Within rev-vdW-DF2, L12 Ag₃In (at 2.5 GPa) is found to have a mean Fermi speed of 12.53 10⁵ m/s.
Within PBE+D3, hexagonal close-packed Mg (remark: doubtful) is found to have a mean Fermi speed of 9.160 10⁵ m/s.
Within DFT (r2SCAN), alpha-Ta2C (P-3m1) (+3% uniaxial strain along [0001]) (remark: doubtful) is found to have a mean Fermi speed of 4.256 10⁵ m/s.
Within DFT (PBE), L12 TiPd₃ (on the lattice of TiZn3) is found to have a mean Fermi speed of 2.414 10⁵ m/s.
Ti₂CuAl (P4/mmm) was studied in DFT (PBE) (remark: doubtful), where its mean Fermi speed equals 2.444 10⁵ m/s.
Within DFT (PBEsol), YGa₂ (P6/mmm) (-1.5% biaxial strain in the (11-20) plane) is found to have a mean Fermi speed of 6.249 10⁵ m/s, an orientationally averaged unscreened plasma frequency of 4.894 eV, an orientationally averaged ρλ figure of merit of 14.33 10⁻¹⁶ Ω m², a strain-induced change in total energy of 4.811 meV per atom and a mean in-plane normal stress in the tension-positive convention of -2.574 GPa.
MgCuO₂ (P4̄m2) was studied in DFT-LDA, where its mean Fermi speed equals 1.570 10⁵ m/s and its maximum site-projected spin moment equals 0.526 μ_B.
NbRu2Ti (Fm-3m) was studied in DFT-LDA, where its mean Fermi speed equals 3.290 10⁵ m/s.
Within PBE+SOC, CsCl-type ScRu (remark: doubtful) is found to have a mean Fermi speed of 4.823 10⁵ m/s.
TaWMo₂ (Fm3̄m) was studied in WC (remark: doubtful), where its mean Fermi speed equals 7.321 10⁵ m/s.
LuIn₃ (Pm3̄m) was studied in WC (remark: doubtful), where its mean Fermi speed equals 7.317 10⁵ m/s.
Within DFT (PBEsol), B2 PdCu (Pm-3m) is found to have a mean Fermi speed of 3.686 10⁵ m/s, an orientationally averaged unscreened plasma frequency of 6.059 eV and an orientationally averaged ρλ figure of merit of 8.322 10⁻¹⁶ Ω m².
hexagonal close-packed Zn was studied in DFT (PBEsol) (remark: doubtful), where its mean Fermi speed equals 14.91 10⁵ m/s.
BeSnS2 (P3m1) (on the lattice of BeZnS2) was studied in DFT-LDA (remark: doubtful), where its mean Fermi speed equals 4.767 10⁵ m/s.
NiAs-type VP (P6₃/mmc) was studied in DFT (PBE) (remark: doubtful), where its mean Fermi speed equals 2.376 10⁵ m/s.
Within rev-vdW-DF2, NaSn (P4/mmm) (on the lattice of NaBi) is found to have a mean Fermi speed of 9.641 10⁵ m/s.
Within DFT (PBE), breithauptite (NiSb) (at 5 GPa) (remark: doubtful) is found to have a mean Fermi speed of 6.451 10⁵ m/s.
dhcp Ag (started as P63/mmc) was studied in DFT (PBEsol) (remark: doubtful), where its mean Fermi speed equals 13.63 10⁵ m/s.
Within r2SCAN+rVV10, rock-salt ZnSe is found to have a mean Fermi speed of 4.576 10⁵ m/s.
NiCu₂Ag (P4/mmm) (on the lattice of NiCu2Zn) was studied in DFT-LDA (remark: doubtful), where its mean Fermi speed equals 5.865 10⁵ m/s.
Au₂InSn (P6̄m2) was studied in DFT (PBEsol) (remark: doubtful), where its mean Fermi speed equals 10.41 10⁵ m/s and its ħω_p,c equals 5.949 eV.
Within DFT-LDA, L12 Ni₃Ge (+2.4% uniaxial strain along [111], other dimensions held) is found to have a mean Fermi speed of 1.616 10⁵ m/s.
SbIn (Pm3̄m) (on the lattice of RhIn) was studied in DFT-LDA, where its mean Fermi speed equals 16.82 10⁵ m/s.
PtAl₃ (P6̄m2) was studied in DFT-LDA, where its mean Fermi speed equals 7.186 10⁵ m/s.